First-principles data

LDA gives rutile TiO2 with 2 In for Ti and 1 W for Ti in 8 formula units (lowest arrangement found, stress-free, space group Imm2, the ideal rutile cell's axes a ≤ b) (remark: not checked against measurements; the cell is polar, so this may be a frozen ferroelectric's response; undoped rutile TiO2 comes out much too soft; includes local shifts around the defects) a polarization P from ionic displacements and formal charges of 13.0 μC cm⁻². PBEsol gives the perovskite polymorph of KNbO3 ((001) film, -3% epitaxial strain, P4mm structure, pseudocubic cell with a ≤ b) (remark: not checked against measurements; the cell is polar, so this may be a frozen ferroelectric's response) a polarization P from ionic displacements and formal charges of 37.0 μC cm⁻². LDA gives anatase TiO2 co-doped with 1 Al and 1 V on Ti sites per 16 formula units (most stable arrangement identified, P1 cell fully relaxed at 0 GPa, ideal anatase axis convention with a ≤ b) (remark: not checked against measurements; the cell is polar, so this may be a frozen ferroelectric's response; includes local shifts around the defects) a polarization P from ionic displacements and formal charges of 3.5 μC cm⁻². LDA predicts that the rutile phase of TiO2 ((100) film clamped to the lattice of RuO2, space group Pnn2, the ideal rutile cell's axes) (remark: not checked against measurements; the cell is polar, so this may be a frozen ferroelectric's response; undoped rutile TiO2 comes out much too soft) has a polarization P from ionic displacements and formal charges of 31.2 μC cm⁻². LDA predicts that the rutile phase of TiO2 ((110) film strained 25% of the way to the lattice of SnO2, space group Ima2, the ideal rutile cell's axes a ≤ b) (remark: not checked against measurements; functionals disagree on whether it's polar; the cell is polar, so this may be a frozen ferroelectric's response; its symmetry isn't settled; undoped rutile TiO2 comes out much too soft) has a polarization P from ionic displacements and formal charges of 7.9 μC cm⁻². LDA predicts that perovskite SrTiO3 with 1 Ba for Sr in 4 formula units ((001) film clamped to the lattice of SrVO3, space group Cmm2, pseudocubic axes a ≤ b) (remark: not checked against measurements; for one orientation of the dopants; the cell is polar, so this may be a frozen ferroelectric's response; omits the quantum motion that keeps real SrTiO3 non-polar; includes local shifts around the defects) has a polarization P from ionic displacements and formal charges of 20.5 μC cm⁻². PBEsol gives a rutile-type TiO2–SnO2 superlattice with (110) interfaces (repeat unit of 1 then 1 cation planes, zero applied stress, Pm symmetry, ideal rutile parent-cell axes, a ≤ b) (remark: not checked against measurements; the cell is polar, so this may be a frozen ferroelectric's response; undoped rutile TiO2 comes out much too soft) a polarization P from ionic displacements and formal charges of 18.7 μC cm⁻². r2SCAN+rVV10 predicts that the perovskite polymorph of SrTiO3 ((001) film at +1% biaxial strain, space group Ima2, pseudocubic axes a ≤ b) (remark: not checked against measurements; the cell is polar, so this may be a frozen ferroelectric's response; omits the quantum motion that keeps real SrTiO3 non-polar) has a polarization P from ionic displacements and formal charges of 17.2 μC cm⁻². r2SCAN+rVV10 gives rutile TiO2 with 2 Al_Ti and 1 V_O per 16-f.u. cell (lowest arrangement found, (110) film at -2% biaxial strain, space group Fmm2, the ideal rutile cell's axes a ≤ b) (remark: not checked against measurements; the rutile cell can't hold a distortion that may lower it; for one orientation of the dopants; the cell is polar, so this may be a frozen ferroelectric's response; undoped rutile TiO2 comes out much too soft; includes local shifts around the defects) a polarization P from ionic displacements and formal charges of 1.0 μC cm⁻². LDA predicts that anatase TiO2 with 1 Y for Ti and 1 Cl for O in 16 formula units (lowest arrangement found, stress-free, space group Pm, the ideal anatase cell's axes a ≤ b) (remark: not checked against measurements; the cell is polar, so this may be a frozen ferroelectric's response; its symmetry isn't settled; one mode may be slightly unstable; includes local shifts around the defects) has a polarization P from ionic displacements and formal charges of 3.6 μC cm⁻². LDA predicts that a (111) superlattice of perovskite SrTiO3 and CaTiO3 (3 and 1 cation planes in turn, stress-free, space group P1, pseudocubic axes a ≤ b ≤ c) (remark: not checked against measurements; functionals disagree on how polar it is; the cell is polar, so this may be a frozen ferroelectric's response; its symmetry isn't settled; omits the quantum motion that keeps real SrTiO3 non-polar) has a polarization P from ionic displacements and formal charges of 9.4 μC cm⁻². PBEsol predicts that Sn-substituted rutile TiO2 (1 Sn_Ti per 8-f.u. cell) ((110) film coherently strained to MoO2, space group Cm, axes of the ideal rutile cell with a ≤ b) (remark: not checked against measurements; the cell is polar, so this may be a frozen ferroelectric's response; undoped rutile TiO2 comes out much too soft; includes local shifts around the defects) has a polarization P from ionic displacements and formal charges of 7.0 μC cm⁻². PBEsol predicts that rutile TiO2 with 2 Ga_Ti and 1 V_O per 8-f.u. cell (most stable arrangement found, (110)-oriented film, +2% in-plane biaxial strain, P1 symmetry, axes of the ideal rutile cell, a ≤ b) (remark: not checked against measurements; for one orientation of the dopants; the cell is polar, so this may be a frozen ferroelectric's response; undoped rutile TiO2 comes out much too soft; includes local shifts around the defects) has a polarization P from ionic displacements and formal charges of 15.1 μC cm⁻². PBEsol predicts that the perovskite polymorph of BaTiO3 ((001) epi film fully strained to SrVO3, SG P4mm, pc axes a ≤ b) (remark: not checked against measurements; the cell is polar, so this may be a frozen ferroelectric's response) has a polarization P from ionic displacements and formal charges of 45.3 μC cm⁻². LDA predicts that the layered Ruddlesden-Popper perovskite Sr4Ti3O10 ((001) film at +3% biaxial strain, space group Aea2, the ideal Ruddlesden-Popper cell's axes a ≤ b) (remark: not checked against measurements; the Ruddlesden-Popper cell can't hold tilts that may lower it; the cell is polar, so this may be a frozen ferroelectric's response) has a polarization P from ionic displacements and formal charges of 22.2 μC cm⁻². PBEsol gives Hf-alloyed anatase TiO2 with 1 Hf on the Ti sublattice per 8 formula units ((001) film at +2% biaxial strain, space group P2, the ideal anatase cell's axes a ≤ b) (remark: not checked against measurements; the cell is polar, so this may be a frozen ferroelectric's response; includes local shifts around the defects) a polarization P from ionic displacements and formal charges of 2.3 μC cm⁻².